crystal	case	theory	remark	longitudinal surface stress along the 6.73 Å edge of the surface cell (negative if compressive) [N/m]	surface stress σs perpendicular to the 6.73 Å cell vector (negative if compressive) [N/m]	absolute off-diagonal component of the surface stress tensor, with one axis along the 6.73 Å cell edge [N/m]
unsupported 8-cation-layer Hf0.5Zr0.5O2 (-111) slab cleaved from the monoclinic P21/c phase	44 Å² in-plane cell with alternate Hf and Zr layers, 4 O replaced by 4 × 2 F at each of the two surfaces	r²SCAN+rVV10	not checked against measurements	-0.91	-1.00	0.49